DFT results

Crystal & Case & Functional & Remark & E$_B$(Ni 2p3/2) (E$_F$ = 0, calibrated to one experimental line) [eV] \\
\hline
bare NiSi(010), in the setting Pnma, whose b is the shortest axis & surface Ni atom (bonded to 5 Si, and to B of the adsorbate; 0.1 Å below the adsorbate-free surface's top heavy atom) beside intact adsorbed BH3, coverage 0.89 per nm² & PBEsol ΔSCF on r2SCAN+rVV10 geometries & its lab check passed, but had no case like this; the thin slab distorts; the surface is metastable, as it has a lower form; its calibration, in a metal, may not carry over & 853.09 \\